DFT results

| Formula | Space group | Functional | Volume [Å³ per atom] |
|---|---|---|---|
| MnVO3(AsO4) | P1 | r²SCAN | 11.9 |
| WICl₂ | C2 | r²SCAN+U+rVV10 | 27.1 |